Simulation summary

- Co$_3$Mn$_3$Sn$_2$O$_{16}$ [Cm]: r2SCAN+U distance to the next valence band of its spin 0.01 eV
- CsCaUBr$_6$ [P$\bar{3}$1c]: r2SCAN+U distance to the next valence band of its spin 0.00 eV, distance to the valence top of the other spin 2.59 eV